Calculated properties

TiN(111), with a full layer of NH in the places of the next N, tricarbonyl(2,3-dimethylbutadiene)ruthenium adsorbed, 0.93 nm² cell by r²SCAN+rVV10 (remark: not checked against measurements) -> adsorption energy for molecular (undissociated) adsorption, negative if favorable -0.67 eV
amorphous HfO2 surface with 6.7 F atoms per nm², MoO2Cl2 adsorbed on a full inhibitor layer of butanethiol (bound by BuSH + F* → C4H9S* + HF; 4.2 per nm²), lateral cell area 1.19 nm², under 10 Pa of gas by transition-state theory on optB88-vdW//r²SCAN+rVV10 (remark: not checked against measurements; one patch of a glass that a learned potential made; the slab has a lower form; with estimated vibrations) -> log10 θ_eq of the intact molecule at 400 °C, neglecting reactions -7.1
bare W(110), reaction [C6H5N]H* + Mo(NMe2)4 → [C6H5N]Mo(NMe2)3* + HNMe2 (Mo(NMe2)4 = tetrakis(dimethylamido)molybdenum) at a full inhibitor layer of aniline (bound by aniline → C6H6N* + ½ H2; 2.7 per nm²), 1.48 nm² cell by r²SCAN+rVV10 -> net Bader charge of the reacting H atom at the TS 0.47 e, net Bader charge of the reacting Mo atom at the TS 1.93 e
amorphous SiO2 surface with an OH density of 4.1 nm⁻², MoO2Cl2 adsorbed on a full inhibitor layer of phenylphosphonic acid (bound by PhPO3H2 + OH* → PC6H6O3* + H2O; 3.4 per nm²), less one molecule per cell,, lateral cell area 1.45 nm², under 10 Pa of gas by transition-state theory on optB88-vdW//r²SCAN+rVV10 (remark: not checked against measurements; one patch of a glass that a learned potential made; the slab has a lower form; with estimated vibrations) -> log10 θ_eq of the intact molecule at 400 °C, neglecting reactions -3.5
Ru (0001), bare, reaction imidazole → N2C3H3* + H* (by N-H scission), lateral cell area 1.01 nm², under 10 Pa of gas by transition-state theory on r²SCAN+rVV10 (remark: this method missed its lab check on sticking probabilities; with estimated vibrations) -> log10 of the forward prefactor in s⁻¹ at 250 °C, with the adsorbed state as the initial state 13.9, log10(k/s⁻¹) from the adsorbed state at 250 °C 7.3
hydroxylated m-ZrO2(-111) with 4.5 bridging OH/nm², reaction [C2H5O]* + MoCl5 → Cl* + [C2H5O]MoCl4 at a full inhibitor layer of ethanol (bound by EtOH + OH* → C2H5O* + H2O; 4.5 per nm²), less one molecule per cell,, 1.33 nm² supercell by rev-vdW-DF2//r²SCAN+rVV10 (remark: not checked against measurements) -> ΔE, separated reactants → separated products -0.75 eV
Cu (111), bare, reaction Ru(PhEt)(Et-chd) → Ru(Et-chd)* + PhEt* (Ru(PhEt)(Et-chd) = (1-ethyl-1,4-cyclohexadiene)(ethylbenzene)ruthenium) at a full inhibitor layer of butanethiol (bound by BuSH → C4H9S* + ½ H2; 6.1 per nm²), lateral cell area 1.48 nm², under 10 Pa of gas by transition-state theory on rev-vdW-DF2//r²SCAN+rVV10 (remark: not checked against measurements; a surface atom is drawn up, over an unknown barrier; from a constrained structure, not a true saddle; its electronic state is in doubt; the top may be a constrained point on the way into the layer; with estimated vibrations) -> Arrhenius activation energy E_a with the adsorbed state as initial state, T = 250 °C 3.64 eV, log10(k/s⁻¹) from the adsorbed state at 250 °C -19.2, log10 of the reactive uptake coefficient at 250 °C -33.9
amorphous Al2O3 surface with an OH density of 7.2 nm⁻², reaction C4H7O2* + H2 → nPrCOOH + H* at a full inhibitor layer of butanoic acid (bound by nPrCOOH + OH* → C4H7O2* + H2O; 4.5 per nm²), lateral cell area 1.11 nm², under 10 Pa of gas by transition-state theory on ωB97M-V//r²SCAN+rVV10 (remark: r2SCAN+rVV10 missed its lab check on layers' densities and losses; a higher saddle may lie on the way; one patch of a glass that a learned potential made; the reference surface relaxed to a lower form; the slab has a lower form) -> Arrhenius activation energy E_a with the adsorbed state as initial state, T = 250 °C 2.07 eV, log10(k/s⁻¹) from the adsorbed state at 250 °C -8.5, decadic logarithm of the reverse reaction rate constant, k in s⁻¹, at 250 °C 7.0, log10 of the reactive uptake coefficient at 250 °C -22.0